Calculated properties

Formula; Case; Method; Bond order (Wiberg) of the Si–Sn linkage to the departing fragment; IAO-derived charge of the silicon center [e]; Leaving-tin IAO charge [e]
second transition state in the aqueous oxidation of the Si-Sn bond of SiH3-SnH3 (a cluster model of SiGeSn) by peracetic acid; "3 further explicit waters, etchant at 1 mol/L, multistep oxidation; at this point: Sn-O forms, Si-Sn breaks, O-O breaks and H transfer"; ωB97M-V/SMD//B3LYP-D4; 0.79; 0.57; 0.40